With r2SCAN-D4//ωB97X-D3(BJ), we obtain for the gas-phase conversion of NbF5 to Nb(CH3S)F4 via protonolysis by CH3SH with release of HF (remark: the same calculation in ωB97M-V missed its lab check on activation energies; the saddle lies below the separated products) an enthalpy of activation at 298 K (singlet pathway, from separated reactants) of 18.4 kJ/mol.
Calculations on an isolated Na adatom on TiN(111) with O adsorbed at full coverage on the would-be N sites of the next layer with r2SCAN+rVV10 (remark: an idealized termination) yield a closest O separation at the diffusion saddle point (lowest-barrier hop) of 2.26 angstrom, a height above the topmost atom of the clean surface at the saddle point of the lowest-barrier hop of 1.77 angstrom, a QTAIM (Bader) charge at the saddle point of the lowest-barrier hop of 0.93 e and an adatom local spin magnetic moment, magnitude, by Hirshfeld analysis at the saddle of the minimum-barrier hop of 0.00 μ_B.
With r²SCAN, we obtain for an ordered substitutional alloy with Au occupying 1/16 of the Cu sites in Cu (Fm-3m) (neutral Cu15Au cell with Im-3m symmetry, [110] tension, lateral contraction and shears free to relax) an E_strain at tensile strain ε = 1% of 0.5 meV atom⁻¹, an E_strain at tensile strain ε = 2.5% of 2.9 meV atom⁻¹, an E_strain at tensile strain ε = 5% of 9.7 meV atom⁻¹, an E_strain at tensile strain ε = 6.2% of 13.8 meV atom⁻¹, an E_strain at tensile strain ε = 7.5% of 18.0 meV atom⁻¹ and an E_strain at tensile strain ε = 8.8% of 22.2 meV atom⁻¹.
Calculations on an O atom (neighbours Zn at 1.94 Å (which has 5 O), In at 2.10 Å (6 O), In at 2.14 Å (6 O), In at 2.28 Å (5 O)) in amorphous InZnO_x (In/Zn = 1/2) (undefected host, quenched structure no. 5, broadening width 1 eV, energies corrected to reproduce the experimental peak in ZnO) with LAK with a full core hole on r2SCAN geometries (remark: not checked against measurements; a learned potential made the glass) yield an absolute height of the 1st of 3 peaks in the oxygen K-edge absorption spectrum of 0.84 Mb, a σ_abs at O K-edge peak 2 of 3 of 0.70 Mb and an O K-edge XANES peak cross-section (peak 3 of 3) of 0.71 Mb.
With ωB97M-V//ωB97X-D3(BJ), we obtain for the gas-phase dissociation Hf(CF3)(NMe2)3⁺ (rearranged) → Hf(CF3)(NMe2)2⁺ (rearranged) + NMe2 (remark: not checked against measurements) a ΔE_diss(0 K) of 2.42 eV.
Calculations on BaTiO3 (perovskite, 8 f.u. cell, 4 Nd in place of Ba, 4 Al in place of Ti) (unstressed Cc phase, one quasi-random configuration, a ≤ b ≤ c in the pseudocubic frame) with PBEsol (remark: not checked against measurements; includes local shifts around the defects) yield a mean Ti polar displacement ⟨ua⟩ of 0.002 angstrom, an avg. Ti polar shift ∥ b of 0.002 angstrom, an average Ti polar off-centering along c of 0.007 angstrom and an ionic dipole moment per unit volume from formal charges of 1.9 μC cm⁻².
With r2SCAN with half a core hole, we obtain for an O atom (neighbours Zn at 2.06 Å (which has 4 O), In at 2.17 Å (5 O), In at 2.22 Å (6 O), In at 2.33 Å (5 O); 2.49 Å from the defect) at an O vacancy (charge 0; the missing O was bonded to 3 In and 1 Zn; nearest metals In at 2.1 Å, Zn at 2.1 Å, In at 2.1 Å, In at 2.4 Å and In at 3.8 Å) in amorphous InZnO_x (In/Zn = 5/1) (broadening = 1 eV, energy calibrated to expt. ZnO peak) (remark: not checked against measurements; a learned potential made the glass; it may ionize in a larger cell) an absolute height of the 1st of 2 peaks in the oxygen K-edge absorption spectrum of 1.24 Mb and a σ_abs at O K-edge peak 2 of 2 of 0.90 Mb.
Calculations on polar orthorhombic (Pca2_1) Hf0.5Zr0.5O2, Si on 6.25% of cation sites, uncompensated O vacancies on 1.56% of O sites (zero external stress, single Hf15Zr15Si2O63 SQS cell, concerted ferroelectric switching by O migration across the cation layers via Pbcm) with r2SCAN+rVV10 yield an average anion displacement during polarization switching, measured against the cations of 0.845 angstrom and a path-averaged effective charge of an anion of -2.10 e.